Task: estimate the TASK result for the (100) face of SnSrLi2Se4 (space group I-42m) (10.5 Å thick film).
Answer: VBM depth below vacuum 6.59 eV

Q: What does PBEsol give for the (100) surface of Sr4BiTe2Br (space group I4/mmm) (13.2 Å film)?
A: The VBM depth below vacuum is 3.70 eV.

Q: What does rSCAN give for the (101) face of Rb2TeBr6 (space group I4/m) (18.6 Å thick film)?
A: The VBM depth below vacuum is 6.31 eV.

Q: What does MGGAC give for the (100) face of ordered In0.2Al0.8N (space group I-4) (7.1 Å thick film)?
A: The VBM depth below vacuum is 6.14 eV.

Q: What does HISS give for the (11-20) face of KBr3 (space group R-3m) (10.6 Å thick film)?
A: The VBM depth below vacuum is 7.50 eV.

Task: estimate the r2SCAN result for the (010) face of Sr6S5Se (space group C2/m) (19.1 Å thick film).
Answer: VBM depth below vacuum 4.21 eV

Task: estimate the HSE06 result for the (110) face of cubic LiI (6.3 Å thick film).
Answer: VBM depth below vacuum 6.17 eV
Experimentally, LiI (Fm-3m) has an ionisation energy of 7.3 eV (photoemission threshold).

Q: What does HSEsol give for the (001) face of CuScSSe (space group C2/m) (11.7 Å thick film)?
A: The VBM depth below vacuum is 5.51 eV.

Task: estimate the LDA result for the (11-20) face of NbLiO2 (space group R3m) (10.1 Å thick film).
Answer: VBM depth below vacuum 3.34 eV

Task: estimate the PBEsol result for the (11-20) face of ordered CdS0.4Se0.6 (space group R3m) (6.3 Å thick film).
Answer: VBM depth below vacuum 5.72 eV

Q: What does vdW-DF-cx give for the (11-20) face of KIBr2 (space group R-3m) (7.9 Å thick film)?
A: The VBM depth below vacuum is 5.71 eV.

Q: What does vdW-DF3-opt2 give for the (11-20) face of ordered In0.75Ga0.25As0.25Sb0.75 (space group R3m) (11.2 Å thick film)?
A: The VBM depth below vacuum is 4.79 eV.

Task: estimate the HSE06 result for the (100) face of Cu2CaGeS4 (space group I-42m) (8.7 Å thick film).
Answer: VBM depth below vacuum 5.76 eV

Task: estimate the HSE06 result for the (010) face of ordered Cd0.8Hg0.2S0.6Te0.4 (space group Cm) (4.3 Å thick film).
Answer: VBM depth below vacuum 6.14 eV

Task: estimate the BLYP result for the (100) surface of matlockite-type BaFI (space group P4/nmm) (4.6 Å film).
Answer: VBM depth below vacuum 6.16 eV

Q: What does LDA give for the (11-20) surface of InAl3BAs5 (space group R3m) (3.9 Å film)?
A: The VBM depth below vacuum is 5.52 eV.

Q: What does r²SCAN+rVV10 give for a 2D sheet of MnCa2I6 (space group P-31m) (N = 2 layers)?
A: The VBM depth below vacuum is 6.42 eV.

Q: What does rVV10 give for a 2D sheet of ZnLiCl3 (space group C2/m) (number of layers: 1)?
A: The VBM depth below vacuum is 7.98 eV.

Q: What does HSE06 give for the (11-20) face of ordered AlP0.4Sb0.6 (space group R3m) (4.2 Å thick film)?
A: The VBM depth below vacuum is 5.93 eV.

Q: What does HSE06 give for the (110) face of ZnMg2S2Se (space group Cmc21) (6.0 Å thick film)?
A: The VBM depth below vacuum is 6.93 eV.

Task: estimate the TPSS result for the (010) face of SnSi6C (space group Cm) (7.3 Å thick film).
Answer: VBM depth below vacuum 4.54 eV

Q: What does PBEsol give for the (100) face of Sn2CdBeAs4 (space group I-4) (8.7 Å thick film)?
A: The VBM depth below vacuum is 4.65 eV.

Q: What does HSE12s give for the (11-20) face of ordered Cd0.6Zn0.4S0.4Te0.6 (space group R3m) (8.5 Å thick film)?
A: The VBM depth below vacuum is 6.00 eV.

Q: What does r2SCAN give for the (010) surface of BaSrCdPBi (space group Cmc21) (17.0 Å film)?
A: The VBM depth below vacuum is 2.25 eV.

Task: estimate the PBEsol result for a 2D sheet of ordered ScSBr0.5I0.5 (remark: doubtful).
Answer: VBM depth below vacuum 6.11 eV

Task: estimate the LDA result for a sheet of ZrSeHI (space group R3m) (1 layer) (remark: doubtful).
Answer: VBM depth below vacuum 4.40 eV

Q: What does r2SCAN give for the (100) surface of Zn5Se2Te3 (space group Imm2) (4.2 Å film)?
A: The VBM depth below vacuum is 5.80 eV.

Task: estimate the r2SCAN result for the (11-20) surface of K4CdBi2 (space group R-3m) (6.1 Å film).
Answer: VBM depth below vacuum 2.64 eV

Task: estimate the HSE06 result for the (110) surface of CrGeO4 (space group I41md) (4.4 Å film).
Answer: VBM depth below vacuum 8.38 eV

Q: What does HISS give for the (001) face of ordered Rb0.8K0.2F (space group I4/m) (11.1 Å thick film)?
A: The VBM depth below vacuum is 7.98 eV.

Q: What does PBEsol give for the (110) face of ZnCsI3 (space group C2/m) (8.2 Å thick film)?
A: The VBM depth below vacuum is 5.88 eV.

Q: What does HSE06 give for the (001) face of PbCaO3 (space group Pnma) (5.7 Å thick film)?
A: The VBM depth below vacuum is 6.16 eV.